Ba2Au3In4Ga [P-4m2] | DFT (r2SCAN) | energy of formation -0.61 eV/atom
Na2Ni(SeO4)2 [P-1] | r2SCAN+U | energy of formation -1.27 eV/atom